Calculations on the (010) surface of Ga3Sb2P (space group Imm2) (18.7 Å film) with GGA-PBEsol yield a surface energy of 0.57 J/m2.
Calculations on tetragonal lithium zinc chloride (space group I4₁/amd, tetragonal) with PBE0 yield a calculated widest gap near the Fermi level of 6.640 eV and a calculated gap between filled and empty levels of 6.640 eV.
With DFT-LDA, we obtain for substitutional Bi on the Se site in 1T-platinum(IV) selenide (1/18 substitution) (remark: doubtful: the average over energy may be far from the value at the Fermi level itself, and can even change the other way) a density of states within about 0.4 eV of the Fermi level of 0.277 states/eV per atom.
Calculations on substitutional Ga on the Al site (site 3 of 5) in trigonal Al₁₀MoW (space group P312, trigonal) (1/30 substitution) with GGA-PBE yield a substitution energy of 0.29 eV.
Calculations on substitutional Au on the Hg site in cubic HgNa₂Sn (space group F4̄3m, cubic) (1/8 substitution) with GGA-PBEsol yield a lattice constant a of 7.166 Å, a mean distance from the doped site to its 8 nearest neighbours of 3.028 Å and a change in volume per atom of -1.557 %.
Calculations on a neutral Ta vacancy (16-fold site) in triclinic CSiTaW (space group P1̄, triclinic) ((001) biaxial strain ε = +1.2% (indexed on the ordered crystal's axes), 24 atoms per cell) with GGA-PBEsol yield a largest shift of a host atom of 0.133 Å.
Calculations on hexagonal Al₅Mo (101̄0) (space group P6₃22, hexagonal) (film 4.3 angstroms in thickness) with PET-OMat-S (machine-learned potential) yield a surface energy of 1.83 J/m2.
Calculations on substitutional Br on the Cl site in wurtzite lithium chloride (1/24 substitution) with GGA-PBE yield a lattice constant a of 3.944 Å, a lattice constant c of 6.305 Å, a mean distance from the doped site to its 4 nearest neighbours of 2.525 Å and a change in volume per atom of 0.876 %.